DFT-r2SCAN predicts that a Sn-on-Sb substitution (Sn(Sb)) in trigonal CdSb2O6 (P-31m, No. 162) (sublattice concentration 1/6) has an a of 5.307 Å, a unit-cell edge length c of 4.770 Å, an average distance from the dopant site to its 6 nearest neighbors of 2.067 Å and a relative change in mean atomic volume of 0.301 %.
DFT-r2SCAN gives KVS2O8 (R-3) an a of 4.803 Å and a unit-cell edge length c of 23.69 Å. In the lab, it shows a = 4.781, c = 23.545 Å (single crystal, 143 K).
r²SCAN+D3(BJ) gives a Cl-on-S substitution (Cl(S)) (site 5 of 8) in rhombohedral WNb2TaS8 (R3m, No. 160) (sublattice concentration 1/24) an a of 3.286 Å, a unit-cell edge length c of 72.93 Å, an average distance from the dopant site to its 3 nearest neighbors of 2.537 Å and a relative change in mean atomic volume of -0.049 %.
DFT-r2SCAN predicts that tetragonal NiLaGe3 (I4mm, No. 107) has an a of 4.406 Å and a unit-cell edge length c of 9.681 Å.
DFT-r2SCAN gives rhombohedral ZrMgN2 (R-3m, No. 166) an a of 3.212 Å, a unit-cell edge length c of 15.37 Å, a theoretical density of 5.207 g/cm³, a nearest-neighbor distance averaged over all atoms of 2.238 Å and a mean interatomic distance between zirconium and its 6 nearest neighbouring atoms of 2.222 Å.
DFT-r2SCAN gives a Cu-on-Cd substitution (Cu(Cd)) (site 1 of 3) in monoclinic Cd3Mg2STe4 (Cm, No. 8) (sublattice concentration 1/9) an a of 14.87 Å, a lattice parameter b of 4.435 Å, a unit-cell edge length c of 10.98 Å, an average distance from the dopant site to its 4 nearest neighbors of 2.538 Å and a relative change in mean atomic volume of -2.181 %.
DFT-r2SCAN predicts that cubic InZnScY (F-43m, No. 216) has an a of 7.127 Å.
DFT-r2SCAN predicts that P substituting for S (site 1 of 3) in Cd5Zn3S3Se5 (P3m1) (1 in 9) has an a of 4.099 Å, a unit-cell edge length c of 27.63 Å, an average distance from the dopant site to its 4 nearest neighbors of 2.398 Å and a relative change in mean atomic volume of -0.211 %.